We ran transition-state theory with Eckart tunneling on PBE0-D3(BJ)//ωB97X-D3(BJ) on the gas-phase ligand exchange SiHI2CH3 + Al(CH3)3 → SiI2(CH3)2 + AlH(CH3)2 (remark: not checked against measurements) and found that its log10 of the high-pressure-limit rate constant (cm³ molecule⁻¹ s⁻¹) at 100 °C is -25.6, its log10 of the high-pressure-limit rate constant (cm³ molecule⁻¹ s⁻¹) at 200 °C is -23.6, its log10 of the high-pressure-limit rate constant (cm³ molecule⁻¹ s⁻¹) at 300 °C is -22.2 and its log10 of the high-pressure-limit rate constant (cm³ molecule⁻¹ s⁻¹) at 400 °C is -21.2.
When a near-interface Si vacancy, SiO<sub>2</sub> on relaxed (001) Si<sub>0.5</sub>Ge<sub>0.5</sub> (8.9 Å into Si<sub>0.5</sub>Ge<sub>0.5</sub> from interface no. 2, site having 2 Ge and 2 Si atoms as bonding partners) is calculated with HSE06 (remark: one site in one model; one charge is only metastable; this method missed its lab check), the E(+1/0) − E<sub>V</sub>, with E<sub>V</sub> of Si<sub>0.5</sub>Ge<sub>0.5</sub> is -0.05 eV, the depth of the (+1/0) level below the Si<sub>0.5</sub>Ge<sub>0.5</sub> conduction band minimum is 0.98 eV, the thermodynamic charge-state transition energy (+1/0) measured from the valence band top of amorphous SiO<sub>2</sub> is 4.20 eV and the energy from the +1/0 transition level up to the amorphous SiO<sub>2</sub> CBM is 3.27 eV.
We ran LAK on r2SCAN geometries on a Zn atom (bonded to 4 O; to 5 O without the defect; 2.44 Å from the defect) at an O vacancy with one H 3.6 Å away (charge -1; as H on metal; the missing O was bonded to 2 In and 2 Zn; the metals nearest to the vacant site are In at 1.8 Å, In at 2.1 Å, Zn at 2.3 Å, Zn at 2.4 Å and In at 3.5 Å) in amorphous 1:1:4 indium-gallium-zinc oxide (remark: such values missed their lab check; a learned potential made the glass; it may ionize in a larger cell; metals trap two of the electrons, and in HSE06 such forms are almost never as stable as charge +1) and found that its nuclear quadrupole coupling constant C_Q of ⁶⁷Zn is 37.7 MHz.
When a Si atom (bonded to 3 O at 1.60 to 1.61 Å and 1 N at 1.73 Å; bonded to the added O; 0.8 Å into the amorphous SiO2 from the interface) at an N dangling bond (backed by two Si) with O in place of the N (charge 0; 0.1 Å into the amorphous SiO2 from the interface) in a stack of nitrided SiO<sub>2</sub>/Si<sub>0.75</sub>Ge<sub>0.25</sub>(110) (strained to Si) is calculated with PBEsol ΔSCF on HSE06 geometries (remark: atoms' shifts narrowly missed their lab check; one small model of the interface; the frozen core made Si's shifts 12% too large in test molecules), the Si 2p CLS vs. the same atom with the defect absent is 0.34 eV, the initial-state part of the defect-induced Si 2p BE shift (same atom, with vs. without the defect) is 0.25 eV and the Si 2p ΔBE, final-state part (with defect minus without, same atom) is 0.09 eV.
We ran RPBE//r2SCAN+rVV10 on the removal of one surface atom as H2O(g) on (1-102)-oriented α-Al<sub>2</sub>O<sub>3</sub> with 4.1 HBr/nm² adsorbed on a previously adsorbate-free surface (1.22 nm² supercell) (remark: not checked against measurements; an upper bound) and found that its E<sub>rem</sub>, lowest value among the sites found, any ligands sourced from the surface is 2.37 eV.
We ran r2SCAN+rVV10 on the reaction F* + H* → HF(g) (recombinative desorption) at the two atoms of one dimer (C-F and C-H) on otherwise H-covered diamond(001)-2×1 (1.01 nm² cell) (remark: this method missed its lab check on barriers) and found that its E<sub>a</sub> is 3.43 eV and its energy barrier of the reverse surface reaction, from adsorbed products is 0.73 eV.
We ran LAK with a full core hole on r2SCAN geometries on an O atom (of a hydroxyl; neighbours In at 2.15 Å (which has 5 O), In at 2.19 Å (6 O); H at 0.972 Å; 0.97 Å from the defect) at interstitial H (charge +1; as a hydroxyl; nearest metals Zn at 2.6 Å, In at 2.6 Å, In at 2.7 Å, Ga at 3.4 Å and Ga at 3.4 Å) in a-InGaZnO<sub>4</sub> cooled at a rate of 270 × 10¹² K/s (spectrum broadened by 1 eV, photon energies calibrated using the experimental ZnO peak) (remark: not checked against measurements; a learned potential made the glass) and found that its O K-edge absorption cross section at the 1st of 3 peaks is 1.50 Mb, its O K-edge absorption cross section at the 2nd of 3 peaks is 0.86 Mb and its oxygen K-edge X-ray absorption cross section at peak 3 of 3 is 0.60 Mb.
When a Si atom (bonded to 4 Si at 2.34 to 2.37 Å; 4.4 Å from the defect's centre; 2.4 Å into the Si from the interface) at P on Si's site with added H (charge 0; 3.2 Å into the Si from the interface) in a stack of SiO2 on Si(001) is calculated with HSE06 (remark: one small model of the interface), the q_Si (IAO, ground state) is -0.17 e.
We ran ωB97M-V//r2SCAN+rVV10 on WCl<sub>5</sub> adsorbed at the a-HfO<sub>2</sub> surface with an F density of 6.7 per nm² (undissociated, 0.84 molecules/nm²) (remark: not checked against measurements; one small patch, and a learned potential made the glass; the surface is metastable, as it has a lower form; a bond of the surface opens) and found that its E<sub>ads</sub> (negative for stable adsorption) is -2.37 eV.
We ran r2SCAN+rVV10 on the band of the symmetric C-H stretch of CH3 bonded to N (one mode per cell) at the reacting site after the step SiMe3(NMe2) → SiMe3* + NMe2* on O-covered W(110) (2×1, 0.5 ML, threefold hollows) (1.1 nm² surface cell) (remark: such values missed their lab check in r2SCAN+rVV10; the product may have lower forms) and found that its harmonic normal-mode frequency is 2985 cm^-1, its anharmonic frequency (Morse estimate) is 2845 cm^-1 and its harmonic band position after H → D exchange is 2140 cm^-1.
We ran HSE06 on Er on Al's site in Ga7AlAs8 (F-43m) (an ordered alloy) and found that its sole stable charge state is 0.00 e.
When Ti on Mg's site next to a vacancy of Mg in MgO (Fm-3m) (charge -1, spin 1/2, about Cs symmetry, nucleus: Mg with 6 O at 2.09 to 2.12 Å, 3.04 Å from the atom with the most spin, mean of 2 alike) is calculated with PBEsol on HSE06 geometries, the magnesium-25 quadrupole coupling constant eQV_zz/h is -0.92 MHz and the Voronoi atomic spin population ρ is 0.003 electrons.
When a Ge vacancy near the interface of a HfO<sub>2</sub>/SiO<sub>2</sub> bilayer on Si<sub>0.5</sub>Ge<sub>0.5</sub>(001) strained to match Si (1.7 Å into the Si0.5Ge0.5 from interface 1, the upper (001) face of Si0.5Ge0.5 against SiO2, at a site bonded to 4 Si, Fermi level at the VBM of Si0.5Ge0.5, against Ge) is calculated with HISS (remark: one site in one model; a nearby site is lower; a lower state of another sort isn't counted; includes a wider rearrangement of the stack; not converged with the cell's size; not checked against measurements), the formation energy, charge state -2 is 4.98 eV.
When CoCp(CO)2 adsorbed on α-cristobalite SiO2(101) with 4.9 Si-CH3 per nm² (coverage 0.61 per nm², intact) is calculated with r2SCAN+rVV10 (remark: not checked against measurements), the E<sub>ads</sub> (negative for stable adsorption) is -0.49 eV.
When the Ir<sub>Ge</sub> defect in rutile GeO<sub>2</sub> (No. 136) (charge +1, spin 1, about D2h symmetry, nucleus: O with 3 Ge at 1.88 to 1.90 Å, 3.92 Å from the atom with the most spin, mean of 8 alike) is calculated with r2SCAN on HSE06 geometries, the ¹⁷O quadrupole coupling constant is 7.79 MHz and the Voronoi atomic spin population ρ is 0.007 electrons.
When an O atom (neighbours Zn at 1.96 Å (which has 3 O), Zn at 2.05 Å (4 O), In at 2.19 Å (5 O), In at 2.26 Å (5 O); 2.94 Å from the defect) at an O vacancy holding one H (charge 0; as H on metal; the missing O was bonded to 1 Ga and 3 Zn; nearest metals Zn at 1.5 Å, Zn at 1.9 Å, Zn at 2.3 Å, Ga at 2.5 Å and In at 3.6 Å) in amorphous In-Ga-Zn oxide (In:Ga:Zn = 1:3:6) is calculated with HSE06 on r2SCAN geometries (remark: not checked against measurements; a learned potential made the glass; it may ionize in a larger cell; this form is never the stable one in HSE06), the one-third of the trace of the ¹⁷O hyperfine tensor is -45.4 MHz, the smallest-magnitude principal value of the ¹⁷O hyperfine tensor is -37.4 MHz, the intermediate-magnitude ¹⁷O A-tensor principal component is -37.8 MHz and the largest-magnitude principal value of the ¹⁷O hyperfine tensor is -61.0 MHz.
When the first-order saddle point on the gas-phase ligand-exchange pathway from BH<sub>2</sub>Br + SiH<sub>4</sub> to BH<sub>3</sub> + SiH<sub>3</sub>Br (singlet pathway) is calculated with ωB97X-D3(BJ), the length of the forming Si–Br bond is 2.46 Å and the Mayer bond order between the bond-forming Si and Br atoms is 0.66.
When CH3CH2I adsorbed on Ru(0001) precovered with 5.9 Cl per nm² (1.02 nm² cell) is calculated with r2SCAN+rVV10//rev-vdW-DF2 (remark: the same calculation in rev-vdW-DF2 missed its lab check on clean surfaces), the adsorption energy (negative values indicate binding) is -1.30 eV and the adsorption energy difference from the bare surface (positive if weaker) is 0.34 eV.
When a Ga atom (bonded to 5 O; 3.56 Å from the defect) at interstitial H (charge -1; as a hydroxyl; nearest metals Ga at 2.3 Å, Zn at 2.4 Å, Zn at 2.6 Å, Zn at 2.7 Å and Zn at 3.0 Å) in non-crystalline Ga-Zn oxide of metal composition Ga:Zn = 1:2 is calculated with HSE06 on r2SCAN geometries (remark: such values missed their lab check; a learned potential made the glass; metals trap two of the electrons, and in HSE06 such forms are almost never as stable as charge +1; includes a lasting rearrangement of the glass), the ⁷¹Ga quadrupolar coupling constant C_Q is -26.0 MHz.
When Zn on Nb's site in NbN (P-6m2) is calculated with optB86b-vdW on r2SCAN geometries (remark: not checked against measurements), the solution energy of Zn relative to bulk Zn and bulk Nb is 4.06 eV.
We ran r²SCAN on an O atom (bonded to 4 In; 2.76 Å from the defect) at an O vacancy (charge +2; the missing O was bonded to 4 In; nearest metals In at 2.4 Å, In at 2.4 Å, In at 2.4 Å, In at 2.5 Å and In at 3.1 Å) in amorphous In<sub>2</sub>O<sub>3</sub> (a-In<sub>2</sub>O<sub>3</sub>) (remark: such values missed their lab check; a learned potential made the glass) and found that its C_Q(¹⁷O) is 3.93 MHz and its asymmetry η<sub>Q</sub> of the quadrupole coupling tensor is 0.26.
We ran r²SCAN on Ca/W co-substituted Pca2₁ HfO<sub>2</sub> (Ca on 3.12% of cation sites, W on 3.12% of cation sites) (fully relaxed, single Hf<sub>30</sub>CaWO<sub>64</sub> SQS) (remark: not checked against measurements) and found that its one third of the trace of the optical dielectric tensor is 4.75.
We ran HSE06-D3(BJ)//r2SCAN+rVV10 on the etch step (*N)2(*NH)Si(NH2) + HBr(g) → (*N)2(*NH)SiBr + NH3(g) (HBr replacing NH2) on β-Si<sub>3</sub>N<sub>4</sub>(0001) with surface densities of 6.0 NH<sub>2</sub>/nm² and 6.0 NH/nm² (1.50 nm² supercell) (remark: r2SCAN+rVV10 missed its lab check on barriers; a higher saddle may lie on the way; the saddle covers only a later part of the step) and found that its activation energy from the adsorbed state is 1.99 eV.
We ran LAK on r2SCAN geometries on a Ga atom (bonded to 5 O; to 4 O without the defect; 2.92 Å from the defect) at interstitial H (charge +1; as a hydroxyl; nearest metals Ga at 2.3 Å, Ga at 2.4 Å, Ga at 2.7 Å, Ga at 2.9 Å and Ga at 3.0 Å) in non-crystalline Ga-Zn oxide of metal composition Ga:Zn = 5:1 (remark: such values missed their lab check; a learned potential made the glass; the sign means little, as η is near 1) and found that its ⁷¹Ga quadrupolar coupling constant C_Q is 22.1 MHz.